Calculations on an ultrathin sheet of WMoS₃Se with DFT-r2SCAN (remark: doubtful) yield an electron affinity of 3.97 eV. Calculations on a sheet of Mg2VI6 (space group P-31m) (1 layer) with r²SCAN+D3(BJ) yield an electron affinity of 2.99 eV. With DFT-HSE06, we obtain for Mg₂Cd₃Se₂Te₃(100) surface (space group Imm2, #44) (film thickness 6.7 Å) (remark: doubtful: the cells may differ in a second way, such as a distortion that only some of them made, so their differences needn't come from the stated change) an electron affinity of 3.58 eV. Calculations on Na₂ZnSiSe₄(100) surface (space group I4̄, #82) (film thickness 16.6 Å) with DFT (LDA) yield an electron affinity of 3.71 eV. With DFT-PBEsol, we obtain for In₆P₅As(100) surface (space group C2, #5) (film thickness 12.5 Å) an electron affinity of 4.19 eV. Calculations on a (110)-oriented surface of RbAlS₂ (rubidium aluminum sulfide) (space group Ama2, #40) (film thickness 10.5 Å) with DFT-HSE06 yield an electron affinity of 2.48 eV. With AM05, we obtain for the (11-20) surface of LiLuSTe (space group P3m1) (12.2 Å film) an electron affinity of 2.90 eV. With DFT-HSE06, we obtain for a (010)-oriented surface of Na₅InO₄ (sodium indium oxide) (space group Pmmn, #59) (film thickness 11.4 Å) an electron affinity of 1.79 eV. Calculations on an ultrathin sheet of V₂Pt₃S₃Se₇ (space group Cm, #8) (1L) with r²SCAN+D3(BJ)-ATM (remark: doubtful) yield an electron affinity of 5.09 eV. With DFT-PBEsol, we obtain for Ba₂HgPSb(100) surface (space group P2₁/m, #11) (film thickness 7.6 Å) an electron affinity of 2.67 eV. With HISS, we obtain for HNiOCl(112̄0) surface (space group P6₃mc, #186) (film thickness 6.6 Å) an electron affinity of 3.19 eV. With HSE06+D3(BJ), we obtain for an ultrathin sheet of LiZnCl₃ (lithium zinc chloride) (space group Cmc2₁, #36) (3 layers thick) an electron affinity of 2.68 eV. With WC, we obtain for a (001)-oriented surface of Li₂O (lithium oxide) (space group Pnma, #62) (film thickness 14.6 Å) an electron affinity of 1.08 eV. Calculations on an ultrathin sheet of CrSeBr (space group P3m1, #156) (2 layers thick) with r²SCAN+rVV10 (remark: doubtful) yield an electron affinity of 4.01 eV. Calculations on a sheet of SnGeSb4Te8 (space group Pm) (1 layer) with HSE06+D3(BJ) (remark: doubtful) yield an electron affinity of 5.05 eV. With DFT-HSE06, we obtain for Cd₆SSe₄Te(100) surface (space group C2, #5) (film thickness 12.9 Å) an electron affinity of 4.16 eV. Calculations on a (112̄0)-oriented surface of RbY₂TlS₄ (rubidium yttrium thallium sulfide) (space group P6̄m2, #187) (film thickness 10.0 Å) with GAM yield an electron affinity of 2.00 eV. With DFT-PBEsol, we obtain for a (001)-oriented surface of LaTiO₃ (lanthanum titanium oxide) (space group C2/m, #12) (film thickness 11.7 Å) an electron affinity of 2.52 eV. With DFT-r2SCAN, we obtain for a Cl-on-S substitution (Cl_S) in a sheet of SrS₂O₆ (x_Cl = 7.14%) an electron affinity of 4.68 eV. Calculations on a (001)-oriented surface of baddeleyite (ZrO₂) (film thickness 7.8 Å) with HSE06@PBE yield an electron affinity of 2.57 eV. In experiments on ZrO2 (phase not stated), the electron affinity is 2.4 eV. With DFT-HSE06, we obtain for a (001)-oriented surface of BaTiO₃ (barium titanium oxide) (space group C2/m, #12) (film thickness 12.1 Å) an electron affinity of 1.89 eV. In the lab, BaTiO3 (P4mm) shows an electron affinity of 3.82 eV. Calculations on the (010) surface of MgZn2Te3 (space group Cc) (6.6 Å film) with optPBE-vdW yield an electron affinity of 3.53 eV. Calculations on an ultrathin sheet of TiBr₂ (titanium bromide) with DFT-PBEsol yield an electron affinity of 4.04 eV. With SCAN+rVV10, we obtain for a (110)-oriented surface of Zn₂SnO₄ (zinc tin oxide) (space group Cmmm, #65) (film thickness 4.8 Å) an electron affinity of 4.23 eV. As measured, Zn2SnO4 (Fd-3m) has an electron affinity of 4.33 eV. Calculations on α-Ga₂O₃(0001) surface (space group R3̄c, #167) (film thickness 6.7 Å) with rSCAN yield an electron affinity of 3.67 eV. Measurements on Ga2O3 (β) find an electron affinity of 4 eV (bulk). With DFT-PBEsol, we obtain for a (112̄0)-oriented surface of ThCu₂P₂ (thorium copper phosphide) (space group P3̄m1, #164) (film thickness 4.0 Å) an electron affinity of 3.00 eV. With N12-SX, we obtain for the (100) surface of HgZn2S3 (space group Imm2) (5.8 Å film) an electron affinity of 3.50 eV. Calculations on the (010) surface of Cu2ZnSnSeTe3 (space group Cm) (12.7 Å film) with DFT-r2SCAN yield an electron affinity of 4.30 eV. Calculations on a (100)-oriented surface of RbCl₃ (rubidium chloride) (space group P1̄, #2) (film thickness 11.0 Å) with DFT (LDA) yield an electron affinity of 4.81 eV. With r²SCAN+rVV10, we obtain for Sn₂Ge₃SeTe₄(112̄0) surface (space group R3m, #160) (film thickness 6.5 Å) (remark: doubtful: the cell's symmetry or starting geometry may have kept it from a lower structure) an electron affinity of 4.26 eV. Calculations on a (010)-oriented surface of Cs₂AgVS₄ (cesium silver vanadium sulfide) (space group Fddd, #70) (film thickness 13.9 Å) with DFT (LDA) yield an electron affinity of 3.59 eV. Calculations on a (101̄1)-oriented surface of BaV₂F₆ (barium vanadium fluoride) (space group P3̄1m, #162) (film thickness 14.3 Å) with DFT-HSE06 (remark: not the ground state) yield an electron affinity of 1.38 eV.